DFT-r2SCAN predicts that MnNi4Be2Ga (P4/nmm) has a ΔHf of -0.41 eV per atom.
DFT-r2SCAN gives the (210) face of Ti2NbV (Fm-3m) an electron work function of 3.77 eV.